Formula  System  Method  Remark  NQCC C_Q for ²H [MHz]  Electric field gradient asymmetry parameter
amorphous InGaZnO4 of low density (5.24 g/cm³)  H atom (neighbours Zn at 1.57 Å (which has 2 O), In at 2.09 Å (4 O); nearest O at 2.77 and 2.82 Å) at an O vacancy with one H 3.7 Å away (charge -1; as H on metal; the missing O was bonded to 1 In and 2 Zn; the metals nearest to the vacant site are In at 1.7 Å, Zn at 1.8 Å, Zn at 1.9 Å, Zn at 2.5 Å and Zn at 3.2 Å)  HSE06 on r²SCAN geometries  such values missed their lab check, which had only other elements; a learned potential made the glass; metals trap two of the electrons, and in HSE06 such forms are almost never as stable as charge +1  0.066  0.26